## NiCu4Sn (F-43m)
PBEsol results
heat of formation: 0.07 eV atom⁻¹

## LiFeI4 (I-4)
HSE06 results
remark: not the ground state
heat of formation: -0.84 eV atom⁻¹

## FrRb3TeSe (I212121)
PBEsol results
heat of formation: -0.99 eV atom⁻¹

## Au3InSb (P-6m2)
HSE06 results
heat of formation: 0.04 eV atom⁻¹

## ordered SrTi0.5Zr0.5O3 (C2/m)
r2SCAN results
heat of formation: -3.51 eV atom⁻¹

## Cd2Hg2ZnTe5 (Cm)
PET-MAD-S 1.6 (machine-learned potential) results
heat of formation: -0.43 eV atom⁻¹

## MoSi2-type Ti2Pd
r2SCAN results
heat of formation: -0.47 eV atom⁻¹

## AgGa4AlSe8 (P-42m)
LDA results
heat of formation: -0.55 eV atom⁻¹

## In2AlNSb2 (I-4m2)
SCAN+rVV10 results
heat of formation: 0.10 eV atom⁻¹

## CaTlO6Br (P312)
MACE-MPA-0 (machine-learned potential) results
heat of formation: -0.76 eV atom⁻¹

## MgAgZn (I4mm)
LDA results
heat of formation: -0.17 eV atom⁻¹

## BaPtSnGe2 (I4mm)
r2SCAN results
heat of formation: -0.68 eV atom⁻¹

## CaSc2In3 (P4/mmm)
r2SCAN+SOC results
heat of formation: -0.54 eV atom⁻¹

## GeCO2Cl (C2/m)
r2SCAN results
heat of formation: -1.09 eV atom⁻¹

## Ta2GaC (R-3m)
HSE06 results
remark: doubtful: it includes the strain energy of another functional's geometry
heat of formation: -0.54 eV atom⁻¹

## LuSc2InN (P4/mmm)
r2SCAN+D3(BJ)-ATM results
heat of formation: -1.27 eV atom⁻¹

## ordered Ga0.5Al0.5As0.25Sb0.75 (R3m)
r2SCAN results
heat of formation: -0.28 eV atom⁻¹

## NbTi2AlB (P4/mmm)
PET-MAD-S 1.6 (machine-learned potential) results
heat of formation: -0.37 eV atom⁻¹

## K2TaRuO6 (Fm-3m)
HSE06 results
remark: not the ground state; doubtful: it includes the strain energy of another functional's geometry
heat of formation: -1.98 eV atom⁻¹

## AgZnSn (P6_3mc)
AM05 results
heat of formation: 0.14 eV atom⁻¹

## Au2SnCuIn2 (C2)
AM05 results
remark: doubtful: it includes the strain energy of another functional's geometry
heat of formation: -0.01 eV atom⁻¹

## TaZr2 (P6/mmm)
RPA@PBEsol results
remark: doubtful: it includes the strain energy of another functional's geometry
heat of formation: 0.17 eV atom⁻¹

## ordered Ga0.25Al0.25In0.5P0.25As0.75 (Pmm2)
PBEsol results
heat of formation: -0.28 eV atom⁻¹

## Zr2AgCu (P4mm)
PET-MAD-S 1.6 (machine-learned potential) results
heat of formation: -0.12 eV atom⁻¹

## KNbS3 (R-3)
r2SCAN results
heat of formation: -1.27 eV atom⁻¹

## CsAlSeS (Ama2)
PBEsol results
heat of formation: -1.25 eV atom⁻¹

## SnZn4Te5 (P3m1)
LDA results
remark: doubtful: it includes the strain energy of another functional's geometry
heat of formation: -0.26 eV atom⁻¹

## Sn3NO4F3 (R3)
SevenNet-0 (machine-learned potential) results
heat of formation: -1.35 eV atom⁻¹

## Zn9Al2Ga (P-1)
r2SCAN results
heat of formation: 0.05 eV atom⁻¹

## Rb2ZnCdOSe2 (Cm)
PBEsol results
heat of formation: -1.05 eV atom⁻¹

## GaNbO4 (F-43m)
r2SCAN+D3(BJ) results
heat of formation: -2.40 eV atom⁻¹

## InGaPBi (Cc)
r2SCAN results
heat of formation: -0.20 eV atom⁻¹